Simulation summary

With HSE06, we obtain for CsLa<sub>4</sub>Sb<sub>3</sub>Se<sub>2</sub> in R3m a calculated bandgap energy of 0.37 eV. Calculations on delafossite CuScO<sub>2</sub> in R-3m with PBE yield a magnetization M of 0.00 μB/atom. Calculations on PtC<sub>2</sub>O<sub>2</sub>Cl<sub>2</sub> in Cmcm with r2SCAN+D4 yield a mass density of 3.23 g cm⁻³ and an E<sub>compound</sub> − E<sub>competing</sub> phases of 111 meV/atom. Calculations on NiOsSb4 in P2/m with r2SCAN yield a mass density of 9.41 g cm⁻³, an E<sub>compound</sub> − E<sub>competing</sub> phases of 49 meV/atom, a cohesive energy E<sub>c</sub> of 3.92 eV/atom and a density of states at the Fermi level of 0.22 per eV per atom.